Simulation summary

At the optB88-vdW//r2SCAN+rVV10 level, RuO4 adsorbed on a full inhibitor layer of benzotriazole (bound by benzotriazole → C6H5N3*; 1.9 per nm²), less one molecule per cell, on pristine Ru(0001) (1.57 nm² of surface per supercell) (remark: not checked against measurements; its electronic state is in doubt) shows a molecular adsorption energy (negative if bound) of -4.00 eV.
At the ωB97M-V//r2SCAN+rVV10 level, thiophene adsorbed on methyl-terminated amorphous SiO2 with residual OH (2.8 Si-CH3 and 1.4 OH per nm²), a model of SiOCH (1.45 nm² of surface per supercell) (remark: not checked against measurements; one patch of a glass that a learned potential made; the slab may have a lower form) shows a molecular adsorption energy (negative if bound) of -0.62 eV.
At the HSE06-D3(BJ)//r2SCAN+rVV10 level, HfCl4 adsorbed on a full inhibitor layer of 2,2,6,6-tetramethyl-3,5-heptanedione (enol) (bound by Hthd + NH2* → C11H19O2* + NH3; 1.7 per nm²), less one molecule per cell, on amorphous Si3N4, surface groups: 4.3 NH2/nm² + 4.3 NH/nm² (1.16 nm² of surface per supercell) (remark: not checked against measurements; one patch of a glass that a learned potential made; the reference layer relaxed to a lower form; the slab has a lower form) shows a molecular adsorption energy (negative if bound) of -2.22 eV.
According to r2SCAN+rVV10, bis(ethylcyclopentadienyl)ruthenium adsorbed on a full inhibitor layer of butanethiol (bound by BuSH → C4H9S* + ½ H2; 5.6 per nm²) on pristine (100) surface of TiN (1.78 nm² of surface per supercell) (remark: not checked against measurements; its electronic state is in doubt; the reference layer relaxed to a lower form) has a molecular adsorption energy (negative if bound) of -0.49 eV.
According to optB88-vdW//r2SCAN+rVV10, HfCl4 adsorbed on a full inhibitor layer of ethanethiol (bound by EtSH → C2H5S* + ½ H2; 6.1 per nm²) on bare W(110) (1.48 nm² cell) (remark: not checked against measurements) has a molecular adsorption energy (negative if bound) of -0.40 eV.
At the r2SCAN+rVV10 level, tricarbonyl(trimethylenemethane)ruthenium adsorbed on a full inhibitor layer of (dimethylamino)trimethylsilane (bound by SiMe3(NMe2) + H* → SiC3H9* + C2H7N; 2.7 per nm²) on a-Al2O3 (7.2 OH/nm²) (1.11 nm² of surface per supercell) (remark: not checked against measurements; one patch of a glass that a learned potential made; the slab has a lower form) shows a molecular adsorption energy (negative if bound) of -0.67 eV.